Calculations on Ca<sub>2</sub>Pt<sub>3</sub>In<sub>5</sub> (space group No. 36) with r²SCAN yield a ⟨V<sub>Bader</sub>⟩(Ca) of 13.8 Å³, a ⟨V<sub>Bader</sub>⟩(Pt) of 27.9 Å³ and a ⟨V<sub>Bader</sub>⟩(In) of 21.5 Å³.

Calculations on ScMg<sub>2</sub>Ag (space group No. 63) with r²SCAN yield a ⟨V<sub>Bader</sub>⟩(Sc) of 15.6 Å³, a ⟨V<sub>Bader</sub>⟩(Mg) of 11.1 Å³ and a ⟨V<sub>Bader</sub>⟩(Ag) of 43.3 Å³.

Calculations on tin disulfide (space group No. 72) with r2SCAN+rVV10 yield a ⟨V<sub>Bader</sub>⟩(Sn) of 17.9 Å³ and a ⟨V<sub>Bader</sub>⟩(S) of 34.3 Å³.

Calculations on Cu<sub>2</sub>Sb<sub>2</sub>S<sub>5</sub> (space group No. 12) with r2SCAN+rVV10 yield a ⟨V<sub>Bader</sub>⟩(Cu) of 12.8 Å³, a ⟨V<sub>Bader</sub>⟩(Sb) of 21.7 Å³ and a ⟨V<sub>Bader</sub>⟩(S) of 25.2 Å³.

With r²SCAN, we obtain for Ca<sub>2</sub>Ru<sub>2</sub>Ga (space group No. 71) a ⟨V<sub>Bader</sub>⟩(Ca) of 14.3 Å³, a ⟨V<sub>Bader</sub>⟩(Ru) of 26.8 Å³ and a ⟨V<sub>Bader</sub>⟩(Ga) of 21.3 Å³.

Calculations on Hf4Zr4In3 (space group Immm) with r²SCAN yield a ⟨V<sub>Bader</sub>⟩(Hf) of 21.7 Å³, a ⟨V<sub>Bader</sub>⟩(Zr) of 19.7 Å³ and a ⟨V<sub>Bader</sub>⟩(In) of 26.8 Å³.

Calculations on Na<sub>4</sub>MgH<sub>6</sub> (space group No. 9) with r²SCAN yield a ⟨V<sub>Bader</sub>⟩(Na) of 10.5 Å³, a ⟨V<sub>Bader</sub>⟩(Mg) of 6.7 Å³ and a ⟨V<sub>Bader</sub>⟩(H) of 18.5 Å³.

With r²SCAN, we obtain for Li<sub>5</sub>YS<sub>4</sub> (space group No. 71) a ⟨V<sub>Bader</sub>⟩(Li) of 3.8 Å³, a ⟨V<sub>Bader</sub>⟩(Y) of 14.0 Å³ and a ⟨V<sub>Bader</sub>⟩(S) of 37.9 Å³.